Calculations on Sc$_5$Mo in Cm with r2SCAN meta-GGA yield a total magnetic moment per atom of 0.00 μ_B/atom.

With r2SCAN+rVV10, we obtain for Tl$_2$CeP$_2$S$_7$ in P2$_1$/c a total magnetic moment per atom of 0.08 μ_B/atom.